First-principles data

| formula | symmetry | case | functional | result |
|---|---|---|---|---|
| ordered Ge0.125Si0.875C | P3m1, trigonal | +2% uniaxial strain along [0001], other dimensions held | rVV10 | hole mass (harmonic mean over directions) 0.589 m_e; energy relative to the unstrained cell 6.646 meV/atom; uniaxial stress, positive in tension 9.663 GPa |
| ZrPI | - | two-dimensional (2D) nanosheet, +1% biaxial strain in its plane | DFT-LDA | hole mass (harmonic mean over directions) 0.323 m_e; energy relative to the unstrained cell 1.833 meV/atom; mean in-plane stress, positive in tension 0.685 N/m |